Simulation summary

formula & space group & functional & volume [Å³/atom] \\
\hline
monoclinic C16H12F5NO2 & P2_1 & r2SCAN+rVV10 & 9.7 \\
Hg2SiTe4 & I-42m & r2SCAN+rVV10 & 33.5 \\
monoclinic hafnium zirconium iridium arsenide HfZrIr2As2 & Pm & r²SCAN & 19.0 \\
orthorhombic CaRhBi2 intermetallic & Cmcm & r2SCAN+rVV10 & 24.7 \\
monoclinic barium tantalum sulfide BaTa2S6 & C2/m & r2SCAN+rVV10 & 26.5 \\
tetragonal CaPt2GaSn intermetallic & P4/nmm & r²SCAN & 20.5 \\
monoclinic Mg3CuIn intermetallic & C2/m & r²SCAN & 20.3 \\
triclinic Mg4Ga2Al intermetallic & P-1 & r²SCAN & 19.8 \\
Y3Mg3AgGa2 & P-62m & r²SCAN & 22.8 \\
monoclinic hafnium nickel indium antimonide Hf2Ni2InSb & Pm & r²SCAN & 18.7 \\
hexagonal W2Mn3Fe intermetallic & P6_3/mmc & r²SCAN & 13.0 \\
tetragonal lanthanum nickel rhodium germanide LaNiRhGe2 & I-4m2 & r²SCAN & 18.2 \\
monoclinic rubidium barium vanadium sulfide RbBaVS4 & P2_1/m & r2SCAN+rVV10 & 28.2 \\
monoclinic europium titanium vanadium oxide EuTiV2O8 & C2 & r²SCAN & 14.0 \\
trigonal Ti3SeBr4Cl3 & P3 & r2SCAN+U+rVV10 & 25.7 \\
monoclinic HoSbO4 & P2_1/c & r²SCAN & 12.3 \\